Simulation summary

According to r²SCAN+rVV10, LaFeN2 (I-42d) has a m*_DOS,e of 5.08 m₀, a smallest principal value of the conduction-band effective mass tensor of 1.69 m₀, an electron effective mass in the heaviest direction of 6.05 m₀, an energy of the next band above the CBM at the same k-point, relative to the CBM of 0.59 eV, a hole density-of-states effective mass of 2.02 m₀ and a minimum eigenvalue of the hole effective-mass tensor of 1.32 m₀.
According to DFT-r2SCAN, A15 PtV3 (Pm-3n) has a ΔEf of -0.5 eV atom⁻¹.
At the DFT-HSE06 level, lithium hexafluorobismuthate (R-3) shows a calculated Eg (direct) of 5.21 eV.
At the r²SCAN+D4 level, HgAgSI (Pmma) shows a calculated band-gap energy of 1.7 eV.